Computed values

r2SCAN on HSE06 geometries run on alpha-gallium mononitride, substitutional germanium impurity at the nitrogen site, charge +2, spin 3/2, about C3v symmetry, nucleus: Ga with 3 N at 1.90 Å and 1 Ge at 2.39 Å, 2.39 Å from the atom with the most spin, mean of 3 alike (remark: the isotropic part lacks core polarization; in a test radical the isotropic part was over 25% off the all-electron value) finished: isotropic ⁶⁹Ga hyperfine coupling a = -26.9 MHz, axial ⁶⁹Ga hyperfine coupling b (A∥ = a + 2b) = 17.1 MHz